{"compound": "Sc2PdPtZn", "space_group": "Cm", "method": "r2SCAN+SOC", "average DOS within approximately ±0.4 eV of the Fermi level [states/eV per atom]": 0.599}
{"compound": "hexagonal KInO2", "space_group": "#194", "method": "DFT (LDA)", "me* [m_e]": 0.31}
{"compound": "trigonal Hf3SSe2Te3", "space_group": "#156", "system": "-1.5% biaxial strain in the (0001) plane", "method": "rVV10", "cell volume per atom [Å3/atom]": 27.3}
{"compound": "trigonal silicon(IV) selenide", "space_group": "#164", "method": "LDA (VWN)", "calculated minimum vertical band gap [eV]": 1.052}
{"compound": "tetragonal BeZnGeTe4", "space_group": "#82", "method": "DFT-HSE06", "calculated band gap [eV]": 0.86}
{"compound": "monoclinic CoPtCu10", "space_group": "#12", "method": "DFT (LDA)", "remark": "doubtful: it includes the strain energy of another functional's geometry", "mixing enthalpy with respect to Cmmm PtCu5 and Cmmm CoCu5 [meV/atom]": 10.55}
{"compound": "tetragonal CaMgZn2Ga", "space_group": "#119", "method": "DFT-PBEsol", "remark": "without LO-TO splitting", "top zone-centre optical mode [cm⁻¹]": 254}
{"compound": "hexagonal LaZnSi", "space_group": "#187", "method": "r2SCAN-L", "average DOS within approximately ±0.2 eV of the Fermi level [states/eV per atom]": 0.717, "average vF [10⁵ m/s]": 3.183}